First-principles data

Crystal, Symmetry, Case, Method, Remark, Result
Ge, Fd-3m, "ordered alloy with Si on 1 of 16 Ge sites, neutral Ge15Si cell of symmetry F-43m, in shear on (111) along [11-2], other stresses relaxed", DFT (r2SCAN), -, energy increase ΔE relative to the unsheared crystal at 21% shear strain 114.6 meV per atom; energy increase ΔE relative to the unsheared crystal at 24.5% shear strain 146.6 meV per atom; energy increase ΔE relative to the unsheared crystal at 28% shear strain 179.2 meV per atom; energy increase ΔE relative to the unsheared crystal at 31.5% shear strain 211.9 meV per atom; energy increase ΔE relative to the unsheared crystal at 35% shear strain 244.3 meV per atom
gallium(III) nitride (GaN), -, "F in an interstitial position next to a vacant Ga site, net spin 1 μB at charge +1 and 2 μB at charge 0", hybrid DFT (HSE06), the spin is unsure; may be a broken-symmetry spin state; the same atoms are lower as another defect; such values missed their lab check, "spectral width of the emission at T = 0 K (e⁻ capture, initial q = +1) 0.30 eV"
O at the Σ3 (112)[1-10] symmetric tilt grain boundary in fcc Al, -, "interstitial, 5.12 solute atoms per nm²", DFT (r2SCAN), the solute changed the boundary's structure, minimum O-Al internuclear distance 1.87 angstrom; additional expansion perpendicular to the boundary plane vs. the clean boundary 0.11 angstrom
rutile stannic oxide, -, "substitutional Sc on the Sn site, charge 0, spin 1/2, about Cs symmetry, nucleus: Sc with 6 O at 2.02 to 2.26 Å, part of the defect, 2.26 Å from the atom with the most spin", r2SCAN on HSE06 geometries, not checked against measurements, nuclear quadrupole coupling constant of ⁴⁵Sc -19.7 MHz
HZO (HfZrO4), Pc, "H in an interstitial position next to substitutional C on the O site, on the O site with 2 Hf + 2 Zr neighbours at a mean 2.19 Å, net spin 1 μB at charge -2 and 0 μB at charge -3, in a metastable form at charge -2", HISS, one charge is never the lowest (negative U); such values missed their lab check, "spectral width of the emission at T = 0 K (e⁻ capture, initial q = -2) 0.52 eV"
additional nickel atom in the amorphous MgSiO3 matrix, -, "charge 0, mean over cells' lowest sites", HSE06 on r2SCAN geometries, not checked against measurements; a learned potential made the glass; the glass settled further in some cells, dissolution energy with respect to a free Ni atom -1.37 eV
adsorbed Ir(CH2CHCHCH2) on Ir(100), -, -, RPBE//rev-vdW-DF2, the same calculation in rev-vdW-DF2 missed its lab check, "reaction energy of formation from solid iridium, gaseous CH4 and gaseous H2 3.94 eV"
"In-Ga-Zn oxide (amorphous, 3:2:1 metal atomic ratio)", -, "O atom (bonded to 1 Ga and 3 Zn; 3.53 Å from the defect) at interstitial H (charge +1; as a hydroxyl; nearest metals Zn at 2.3 Å, In at 2.4 Å, In at 2.6 Å, In at 2.7 Å and In at 3.5 Å)", LAK on r2SCAN geometries, such values missed their lab check; a learned potential made the glass, oxygen-17 quadrupolar coupling C_Q 3.97 MHz